DFT results

Task: estimate the PBEsol ΔSCF on r2SCAN+rVV10 geometries result for a C atom (bonded to H and 2 C, and to Ru of the surface; one of 5 alike) of intact adsorbed benzaldehyde on bare Ru(0001) surface (surface coverage 0.99 nm⁻²) (remark: its lab check passed, but had no case like this).
Answer: binding energy of the C 1s photoemission line (zero at the Fermi level, calibrated using one measured line) 284.40 eV